- NbMo5 (space group C2/m), W substituting for Nb, 1 in 6: r2SCAN+SOC (remark: doubtful: it includes the strain energy of another functional's geometry) substitution energy 0.26 eV
- stannite Cu₂CdSnS₄, I_{S}, substitution level 1/16: r2SCAN-L (remark: doubtful: it includes the strain energy of another functional's geometry) substitution energy 1.23 eV
- C15 TiCo2 (space group Fd-3m), Ge substituting for Co, 1 in 16: MACE-MPA-0 (machine-learned potential) substitution energy -0.81 eV
- In₃S₄ (space group I4₁/amd, no. 141), W_{In} (6-fold site), substitution level 1/12: HSE06 (remark: doubtful: it includes the strain energy of another functional's geometry) substitution energy 0.55 eV
- NiSi₂ (space group Fm3̄m, no. 225), Bi_{Ni}, substitution level 1/16: HSE06 (remark: doubtful) substitution energy 6.78 eV
- MoIr3 (space group P63/mmc), Ca substituting for Ir, 1 in 18: PET-OMAD-S (machine-learned potential) substitution energy 2.75 eV
- CaWO₄ (space group I4₁/amd, no. 141), Ta_{W}, substitution level 1/6: r2SCAN (remark: doubtful: two programs disagree under PBEsol) substitution energy 1.20 eV
- ZrV2O7 (space group Pa-3), La substituting for Zr, 1 in 4: r2SCAN+rVV10 substitution energy 3.00 eV